DFT results

Cl-covered Si(001)-2×1, band of the antisymmetric Ge-H stretch of GeH3 bonded to Ge (2 modes per cell) at the reacting site after the step GeH4(g) + Cl* → GeH3* + HCl(g) (at a surface Ge atom next to Si), 2.4 nm² cell
functional: PBEsol
remark: the product may have lower forms
intensity-weighted band center in the harmonic approximation: 2126 cm⁻¹

AlN(10-10), with one NH2 on each top Al and one H on each top N, band of the Mo-O stretch of O bonded to Mo (mixed with the bend of NH bonded to Al and Mo; the higher in wavenumber of 2 such; one mode per cell) at the reacting site after the step N-H* + MoO2Cl2 → N-MoO2Cl* + HCl, 0.9 nm² cell
functional: r2SCAN+rVV10
remark: the product may have lower forms
vibrational frequency in the harmonic approximation: 989 cm⁻¹
ν̃_harm with H replaced by ²H: 995 cm⁻¹

monoclinic Ga$_{2}$O$_{3}$, Sn dopant on a Ga site next to the H interstitial (Sn$_{\mathrm{Ga}}$–H$_{\mathrm{i}}$), charge 0, at a 6-fold site of Ga, Cs symmetry, local vibrational mode: the highest of 3, an asymmetric Ga-H-Ga stretch
functional: RPBE at r2SCAN's lattice
vibrational frequency in the harmonic approximation: 1641 cm⁻¹

diamond-cubic Ge (Fd-3m), interstitial H next to interstitial H, at the measured lattice, charge 0, Cs symmetry, local vibrational mode: the highest of 4, mainly a stretch of H-H
functional: HSE06
remark: the cell may be too small
harmonic wavenumber for a supercell of 64 lattice sites with single-k-point sampling: 4041 cm⁻¹